Simulation summary

## Lu(BF4)F2 (space group P21/m)
r2SCAN meta-GGA results
ΔH$_f$: -3.69 eV/atom

## cesium ditungstate (space group R-3m)
r²SCAN+rVV10 results
ΔH$_f$: -2.21 eV/atom

## LiCu$_3$Zn$_2$ (space group P-3m1)
r2SCAN meta-GGA results
ΔH$_f$: -0.10 eV/atom

## LiIrAl$_2$ (space group Fm-3m)
r2SCAN meta-GGA results
ΔH$_f$: -0.78 eV/atom

## lutetium arsenate (space group Cmcm)
r2SCAN meta-GGA results
ΔH$_f$: -2.46 eV/atom

## Nb12AlGe2Te (space group Fm-3)
DFT (PBEsol) results
ΔH$_f$: -0.28 eV/atom

## K2PdCl4 (space group P4/mmm)
DFT (PBE) results
ΔH$_f$: -1.43 eV/atom
experiment: formation enthalpy -1095 kJ/mol (298.15 K)

## KCu$_2$S$_2$ (space group P-3m1)
r2SCAN meta-GGA results
ΔH$_f$: -0.67 eV/atom

## BaNiAsH (space group P4/nmm)
r2SCAN meta-GGA results
ΔH$_f$: -0.71 eV/atom

## Zr$_2$Cu$_2$Zn (space group P4/mbm)
DFT (PBEsol) results
ΔH$_f$: -0.18 eV/atom

## TiTaN$_3$ (space group R3c)
r2SCAN meta-GGA results
ΔH$_f$: -1.34 eV/atom

## Ga-III (space group I4/mmm), no spin
r2SCAN meta-GGA results
ΔH$_f$: 0.14 eV/atom

## PdGeSe (space group P213)
r²SCAN+rVV10 results
ΔH$_f$: -0.42 eV/atom

## SnGeO3 (space group R-3)
HSE06 hybrid DFT results
ΔH$_f$: -1.55 eV/atom

## BaRhSn$_2$Sb (space group I4mm)
DFT (PBEsol) results
ΔH$_f$: -0.70 eV/atom

## BaPbSi$_2$O$_6$ (space group Cmcm)
r2SCAN meta-GGA results
ΔH$_f$: -2.82 eV/atom